Fe8Sc3Ti (No. 160), neutral Fe vacancy defect (VFe) (site 4 of 4), 36-atom cell by PBEsol (remark: doubtful) -> DOS within ~0.4 eV of E_F 0.930 states/eV per atom, spin polarisation near the Fermi level -4.72 %, total magnetization of the cell 27.94 μ_B, maximum local spin moment 1.651 μ_B
Al2CuNiPt2Ti2 (No. 115) by r2SCAN -> DOS within ~0.4 eV of E_F 0.572 states/eV per atom
BBe4 (No. 129) by MS-B86bl -> DOS within ~0.4 eV of E_F 0.083 states/eV per atom
Co2InTa (No. 225), Sn dopant on an In site (SnIn), 25% Sn by r2SCAN -> DOS within ~0.4 eV of E_F 0.151 states/eV per atom, spin polarisation near the Fermi level 90.51 %, total magnetization of the cell 9 μ_B, maximum local spin moment 1.271 μ_B
AlRu2Si (No. 123), Ir dopant on a Ru site (IrRu), 1 in 16 by LDA -> DOS within ~0.4 eV of E_F 0.394 states/eV per atom
Sr7Pd2Ag2 (Imm2), neutral Ag vacancy (7-fold site), 33-atom cell by r2SCAN -> DOS within ~0.4 eV of E_F 0.606 states/eV per atom
AgAu8Zn5 (No. 82), In dopant on a Zn site (InZn) (site 1 of 2), 1 in 10 by LDA -> DOS within ~0.4 eV of E_F 0.274 states/eV per atom
In3Ni5 (No. 65) by PBEsol (remark: doubtful: the average over energy may be far from the value at the Fermi level itself, and can even change the other way) -> DOS within ~0.4 eV of E_F 0.576 states/eV per atom
Pd4V3 (No. 191) by r2SCAN-L -> DOS within ~0.4 eV of E_F 0.926 states/eV per atom
Ca4CuIr (No. 15) by mBEEF -> DOS within ~0.4 eV of E_F 0.520 states/eV per atom
CuPZr4 (No. 124), neutral P antisite on the Cu site (PCu), 24-atom cell by HSE06 -> DOS within ~0.4 eV of E_F 0.640 states/eV per atom
Mo5N8V3 (No. 164), neutral Mo vacancy defect (Va(Mo)) (site 3 of 3), 32-atom cell by PBEsol -> DOS within ~0.4 eV of E_F 0.460 states/eV per atom
CoPtAl2 (P4/mmm) by r2SCAN+SOC -> DOS within ~0.4 eV of E_F 0.360 states/eV per atom
Ba2GaIr (No. 160) by HSE06 -> DOS within ~0.4 eV of E_F 0.768 states/eV per atom
MoSi10Ta2W2 (No. 42), Sn dopant on a Ta site (SnTa) (site 1 of 2), 1 in 6 by mBEEF -> DOS within ~0.4 eV of E_F 0.175 states/eV per atom
Al3B10Mg2 (No. 191), Ag dopant on a Mg site (AgMg), 25% Ag by r2SCAN+D4 -> DOS within ~0.4 eV of E_F 0.104 states/eV per atom